When a neutral gallium-on-indium antisite (site 1 of 3) in In3Ga2P4Sb [P1, triclinic] (40-atom cell, chemical potentials of the pure elements) is calculated with r²SCAN, the energy of formation is -0.12 eV.

We ran r²SCAN on a neutral tellurium monovacancy (site 1 of 3) in beryllium mercury telluride BeHg6Te7 [R3, rhombohedral] (28-atom cell, chemical potentials of the pure elements) (remark: doubtful: it includes the strain energy of another functional's geometry) and found that its energy of formation is 1.15 eV.

We ran r²SCAN on a neutral carbon-on-germanium antisite (site 1 of 2) in SnSi4C3Ge2 [P3m1, trigonal] (30-atom cell, chemical potentials of the pure elements) and found that its energy of formation is -1.12 eV.

We ran r2SCAN+rVV10 on a neutral tantalum monovacancy in palladium tantalum telluride PdTa2Te6 [C2/m, monoclinic] (27-atom cell, chemical potentials of the pure elements) and found that its energy of formation is 3.22 eV.

We ran GGA-PBEsol on a neutral O vacancy (2-fold site) in Al2O3 [Cm] (30-atom cell, O-rich) and found that its energy of formation is 5.58 eV.

We ran HSE06+D3(BJ) on a neutral molybdenum monovacancy (site 4 of 4) in Mo4S7Te [P3m1, trigonal] (36-atom cell, chemical potentials of the pure elements) (remark: doubtful: it includes the strain energy of another functional's geometry) and found that its energy of formation is 4.94 eV.

When a neutral boron monovacancy in hP16-tungsten triboride [P63/mmc, hexagonal] (B-rich environment, 48 atoms per supercell) is calculated with MACE-MPA-0 (machine-learned potential), the energy of formation is 1.00 eV.

When a neutral native antimony interstitial in Ca3SbBr3 [Pm-3m, cubic] (28-atom cell, chemical potentials of the pure elements) is calculated with MACE-MPA-0 (machine-learned potential), the energy of formation is 2.16 eV.

When a neutral tellurium monovacancy (site 1 of 6) in scandium sesquitelluride [P-1, triclinic] (Sc-rich environment, 40 atoms per supercell) is calculated with r2SCAN+D3(BJ), the energy of formation is 1.30 eV.

When a neutral antimony monovacancy (next to 4 Al) in gallium aluminum antimonide GaAlSb2 [R3m, rhombohedral] (32-atom cell, chemical potentials of the pure elements) is calculated with PET-OMat-S (machine-learned potential), the energy of formation is 3.19 eV.

We ran TM on a neutral Ti vacancy (13-fold site) in Ti6FeIn2 [P-62m] (27-atom cell, from the pure elements) (remark: doubtful: it includes the strain energy of another functional's geometry) and found that its energy of formation is 2.31 eV.

We ran r2SCAN+rVV10 on a neutral Ga vacancy in La3In3Ga [P-1] (28-atom cell, from the pure elements) and found that its energy of formation is 2.09 eV.

When a neutral C interstitial in MnPd6Al [P4/mmm] (32-atom cell, from the pure elements) is calculated with SevenNet-l3i5 (machine-learned potential), the energy of formation is 1.33 eV.

When a neutral Sc vacancy in ScPd [Pm-3m] (32-atom cell, Sc-rich) is calculated with MACE-MPA-0 (machine-learned potential), the energy of formation is 2.20 eV.

When neutral hydrogen at an interstitial site in hafnium titanium vanadium nitride HfTi3VN5 [Cm, monoclinic] (30-atom cell, chemical potentials of the pure elements) is calculated with mBEEF (remark: doubtful: it includes the strain energy of another functional's geometry), the energy of formation is 2.21 eV.

When a neutral selenium monovacancy (site 3 of 8) in Ta2Sn3S2Se8 [P3m1, trigonal] (45-atom cell, chemical potentials of the pure elements) is calculated with SCAN+rVV10 (remark: doubtful: it includes the strain energy of another functional's geometry), the energy of formation is 2.12 eV.

We ran rev-vdW-DF2 on neutral lithium at an interstitial site in BeB2C2 [Pmmn, orthorhombic] (40-atom cell, chemical potentials of the pure elements) (remark: doubtful: it includes the strain energy of another functional's geometry) and found that its energy of formation is 0.07 eV.

We ran r2SCAN+SOC on a neutral titanium-on-platinum antisite in TiPtCuAl intermetallic [F-43m, cubic] (32-atom cell, chemical potentials of the pure elements) (remark: doubtful: it includes the strain energy of another functional's geometry) and found that its energy of formation is 3.24 eV.

When a neutral phosphorus monovacancy (5-fold site) in calcium platinum copper phosphide Ca2Pt7CuP3 [I-4m2, tetragonal] (26-atom cell, chemical potentials of the pure elements) is calculated with PET-OMAD-S (machine-learned potential) (remark: doubtful: the cell's symmetry or starting geometry may have kept it from a lower structure), the energy of formation is 2.97 eV.

We ran MACE-MPA-0 (machine-learned potential) on a neutral sulfur monovacancy (site 5 of 5) in Ti3S5Te [P3m1, trigonal] (36-atom cell, chemical potentials of the pure elements) (remark: doubtful: it includes the strain energy of another functional's geometry) and found that its energy of formation is 2.00 eV.

We ran GGA-PBEsol on a neutral zirconium monovacancy (3-fold site) in zirconium indium nitride Zr4InN3 [P63/mmc, hexagonal] (48-atom cell, chemical potentials of the pure elements) and found that its energy of formation is 3.51 eV.

When a neutral copper-on-scandium antisite (site 1 of 4) in Sc8PdCu2 intermetallic [C2/m, monoclinic] (33-atom cell, chemical potentials of the pure elements) is calculated with PET-OMat-S (machine-learned potential), the energy of formation is 0.22 eV.

When a neutral sulfur monovacancy (site 2 of 4) in scandium sulfide Sc5S7 [C2/m, monoclinic] (Sc-rich environment, 36 atoms per supercell) is calculated with r2SCAN+D3(BJ), the energy of formation is 0.67 eV.

When a neutral palladium-on-platinum antisite (site 4 of 4) in platinum palladium antimonide Pt9Pd2Sb [P4/mmm, tetragonal] (24-atom cell, chemical potentials of the pure elements) is calculated with r2SCAN+D3(BJ)-ATM+SOC (remark: doubtful: it includes the strain energy of another functional's geometry), the energy of formation is -0.27 eV.